Computed values

Task: estimate the GGA-PBE result for ordered ZnS0.4Se0.6 (I-4m2, no. 119) (+1% isotropic strain within the (100) plane).
Answer: mean electron effective mass 0.12 electron masses

Task: estimate the r2SCAN meta-GGA result for Cd4ZnSe5 (I-4m2).
Answer: mean electron effective mass 0.10 electron masses